RhNiLaSbP (P4/nmm, #129) by r2SCAN meta-GGA → DOS at the Fermi level (SOC included) 0.36 per eV per atom
Al2Te3 (Cc) by r2SCAN+rVV10 shifted to the HSE06 gap → calculated absorption onset relative to the band gap 0.39 eV, E_onset (direct absorption, α = 10/μm) 2.95 eV, direct contribution to the absorption coefficient at 589 nm 0.00 per μm, ideal solar cell efficiency η (thickness L = 0.5 μm, direct absorption) 10.0 %
La5Sb2NSe (P4/mmm, #123) by r2SCAN+rVV10 → optical absorption per unit volume of a small spherical particle in water between 400 and 700 nm 15 μm²/μm³, optical absorption per unit volume of a small spherical particle in water between 700 and 1350 nm 16 μm²/μm³
TiLaAsO (P4/nmm, #129) by r2SCAN meta-GGA → N_5d(E_F) of La in states/(eV·La atom) 0.18, N_4f(E_F) of La in states/(eV·La atom) 0.051, N_3d(E_F) of Ti in states/(eV·Ti atom) 1.60, N_4s(E_F) of As in states/(eV·As atom) 0.005, N_4p(E_F) of As in states/(eV·As atom) 0.17, N_2p(E_F) of O in states/(eV·O atom) 0.035
Al3PdY (Pnma, #62) by r2SCAN meta-GGA → N_4d(E_F) of Y in states/(eV·Y atom) 0.71, N_4d(E_F) of Pd in states/(eV·Pd atom) 0.14, N_3p(E_F) of Al in states/(eV·Al atom) 0.25
Suzuki-type MgLi6Br8 by HSE06 hybrid DFT → calculated min. direct gap 5.96 eV, calculated SOC-corrected band gap 5.77 eV, calculated smallest direct gap including spin–orbit coupling (SOC) 5.77 eV
Sc6HfZr5 (C2/m) by r2SCAN meta-GGA → width of the hyperbolic region 0.00 eV, interband ε_2 averaged over 800–2500 nm 41
Al2Au9Ca (I4_1/amd, #141) by r2SCAN meta-GGA → calcium electric field gradient (V_zz) -0.62 ×10²¹ V/m², Ca quadrupolar asymmetry parameter η_Q 0.00, Ca quadrupolar coupling magnitude 0.616 MHz, highest ν_NQR(Ca) 0.132 MHz, aluminum electric field gradient (V_zz) 1.07 ×10²¹ V/m², Al quadrupolar asymmetry parameter η_Q 0.86